DFT results

formula & case & functional & remark & result \\
\hline
unsupported 7-cation-layer HfO₂ (201) slab cleaved from the antipolar Pbca phase & hkl relative to a 10.0 Å × 5.2 Å × 5.0 Å cell, unpassivated & r2SCAN+rVV10 & not checked against measurements & d_1,2 (cation layers numbered from the surface, mean of both surfaces) 1.687 Å; d_2,3 (cation layers numbered from the surface, mean of both surfaces) 1.755 Å; d_3,4 (cation layers numbered from the surface, mean of both surfaces) 1.770 Å \\
a free-standing (010) film of 4 cation layers cut from polar orthorhombic (Pca21) Hf0.5Zr0.5O2 & polar axis c, Hf and Zr in alternate planes, with 2 × (O replaced by 2 F) on each face per 27 Å² cell & r2SCAN+rVV10 & not checked against measurements; it may have no barrier to the lower form; only metastable & cation interlayer distance d_1,2, counted from the higher-vacuum-level face 2.326 Å; cation interlayer distance d_2,3, counted from the higher-vacuum-level face 2.666 Å; cation interlayer distance d_3,4, counted from the higher-vacuum-level face 2.548 Å \\
a free-standing (001) film of 3 cation layers cut from polar orthorhombic (Pca21) ZrO2 & polar axis c, 1×2 cell, with 1 × (O²⁻ added on the positive face and O²⁻ taken off on the negative face) per 53 Å² cell & r2SCAN+rVV10 & not checked against measurements; it may have no barrier to the lower form; only metastable & cation layer 1–2 spacing (numbering from the +P face) 2.544 Å; cation layer 2–3 spacing (numbering from the +P face) 2.514 Å \\